formula & case & theory & remark & average effective coordination number of Ti & mean Ti–ligand bond length [Å] & average q_Bader(Ti) [e] & average change in host bond vectors far from the dopant sites [Å] \\
\hline
isolated slab with 6 metal-atom layers built from bulk P21/c Hf0.5Zr0.5O2 in the (-111) orientation & Hf and Zr in alternate planes, bare, doped with 1 Ti for Hf per 44 Å² cell, dopants in the middle layers & r²SCAN+rVV10 & not checked against measurements & 5.4 & 1.997 & 2.33 & 0.01 \\